Calculated properties

GLLB-SC gives AlGa$_{2}$N$_{3}$ in Cmc2$_{1}$ (uniaxially strained by -4.5% along [001], zero transverse strain) an electron effective mass of 0.27 m₀.
DFT-PBEsol gives La$_{2}$CoAuC in P4/mmm an average volume per atom of 20.2 Å3/atom.
DFT-r2SCAN predicts that ScFeAl$_{2}$ in Cmcm (AFM, alternating (001) planes) (remark: doubtful: it includes the strain energy of another functional's geometry) has an E − E$_{FM}$ (reference started ferromagnetic) of 38.04 meV per Fe atom.
DFT-r2SCAN predicts that ordered AlAs$_{0.25}$Sb$_{0.75}$ in Amm2 has an average volume per atom of 27.8 Å3/atom.
SevenNet-l3i5 (machine-learned potential) gives Cs$_{3}$SO$_{4}$H in P$\bar{4}$3m a lowest zone-center optical phonon frequency (negative if imaginary) of 26.84 cm⁻¹.
GFN1-xTB (tight binding) gives Mo$_{3}$SSe$_{5}$ in Cm (biaxially strained by +0.75% in the (001) plane) a hole conductivity effective mass (directional harmonic mean) of 1.640 m₀.
DFT-PBEsol predicts that Cu$_{2}$Sc$_{3}$AlO$_{8}$ in R$\bar{3}$m has a formation energy from the elements of -2.52 eV per atom.
EAM (force field) gives Ti$_{5}$Al in Cmmm (biaxially strained by -1.6% in the (001) plane) an average volume per atom of 17.0 Å3/atom.